Computed values

fluorinated wurtzite ZnO(10-10) with 11.9 F/nm², ligand transfer F* + B(NMe2)3 → NMe2* + BF(NMe2)2, which hands NMe2 to a top Zn atom (originally bonded to 4 F and 1 O), 1.34 nm² surface cell by transition-state theory on rev-vdW-DF2//r2SCAN+rVV10 (remark: r2SCAN+rVV10 missed its lab check on barriers; a structure isn't fully relaxed; its electronic state is in doubt; other bonds change too; the path was followed in a higher electronic state; the surface is metastable, as it has a lower form) -> log10 of the rate constant of crossing the barrier in s⁻¹ (from the adsorbed state, 150 °C) -1.5, log10 of the rate constant of crossing the barrier in s⁻¹ (from the adsorbed state, 250 °C) 1.0, log10 of the rate constant of crossing the barrier in s⁻¹ (from the adsorbed state, 350 °C) 2.7
Ru(0001), with a quarter layer of O in hcp hollows (2×2), band of the rock of CH3 bonded to C (mixed with the twist of CH2 bonded to C and two Ru; the 4th highest in wavenumber of 4 such; one mode per cell) at the reacting site after the step ZnEt2 → ZnEt* + Et*, cell area 1.0 nm² by r2SCAN+rVV10 (remark: such values missed their lab check in r2SCAN+rVV10; the product may have lower forms) -> harmonic wavenumber 874 cm-1, harmonic wavenumber with D in place of H 632 cm-1
aqueous conversion of [Cd(C6H4O2)2(H2O)2]²⁻ (distorted trigonal bipyramidal, singlet, ligand bound by 3 phenolic O) to [Cd(C6H4O2)2]²⁻ (tetrahedral, singlet, ligand bound by 4 phenolic O), balanced by liquid water; ligand, in any protonation state: catecholate by PBE0-D3(BJ)/SMD//B3LYP-D4 with no outer waters (remark: not checked against measurements) -> standard Gibbs energy change at 25 °C -27.0 kJ/mol
O vacancy with added 2 H near the interface of HfO2/SiO2 on Si(001), 0.1 Å deep in a-SiO2 from interface 1 (top (001) surface of Si) by r²SCAN (remark: one site in one model; this method missed its lab check) -> Si-H bond length (charge state 0) 1.494 Å, harmonic Si-H stretch wavenumber (charge state 0) 2122 cm-1, anharmonic Si-H stretch wavenumber (charge state 0) 2040 cm-1, harmonic Si-D stretch wavenumber (charge state 0) 1527 cm-1, anharmonic Si-D stretch wavenumber (charge state 0) 1484 cm-1
HfO2 in Pca21, Ta on Hf's site next to Zr on Hf's site, charge -1, spin 1, about C1 symmetry, nucleus: Hf with 7 O at 2.05 to 2.22 Å, 3.46 Å from the atom with the most spin by PBEsol on HSE06 geometries (remark: the electron may be partly the host's own) -> net spin on the atom (in its Voronoi cell) 0.021 electrons
amorphous Zn2SiO4, reaction Si-O + H2 → Si-H + H-O of one molecule with one Si-O bond, at one 1.65 Å bond picked for a low product, with the attacked Si bonded to 4 O, and the leaving O to 1 Si and 2 Zn at angles of 91° and 111° to the bond, before the molecule comes by r2SCAN+rVV10 (remark: a learned potential made the glass) -> Bader charge of the attacked Si 3.22 e, Bader charge of the leaving O -1.46 e
the aqueous cleavage of the Si-O bond of Si(OH)-O at a bridgehead of the cage Si(OSiH2O)3SiH (a cluster model of SiO2) by water, 3 further explicit waters, in pure water, an alternative to the lowest path found, associative path by ωB97M-V/SMD//B3LYP-D4 (remark: this method missed its lab check; rough, as a constrained structure stands in for a saddle) -> Gibbs energy barrier at 25 °C (largest rise from the reactants or any minimum reached first) 94.6 kJ/mol
amorphous In-Zn-O with In:Zn = 1:1, O atom (bonded to 2 In and 2 Zn; 3.96 Å from the defect) at interstitial H (charge +1; as a hydroxyl; nearest metals Zn at 2.3 Å, Zn at 2.3 Å, Zn at 2.6 Å, Zn at 2.9 Å and In at 3.0 Å) by r²SCAN (remark: such values missed their lab check; a learned potential made the glass) -> quadrupole coupling C_Q of ¹⁷O 2.58 MHz, field-gradient asymmetry η 0.78